Calculated properties

Crystal & Symmetry & Method & Result \\
\hline
B$_{5}$P$_{2}$AsSb$_{2}$ & Imm2 & r2SCAN+D3(BJ) & E$_{f}$ 0.02 eV per atom \\
CTe$_{2}$ & Pbcn & r2SCAN+rVV10 & volume per atom 34.1 Å³/atom \\